First-principles data

## BaCO3 (space group P-62m, #189)
r2SCAN results
B_0: 67 GPa
measured: BaCO3 (witherite, Pnma): bulk modulus = 50.4 GPa (single crystal, 298 K, high-pressure X-ray diffraction)

## Fe2Co4AlSi (space group P4/mmm, #123), (113)-oriented surface
r2SCAN results
surface energy per unit area: 2.75 J/m2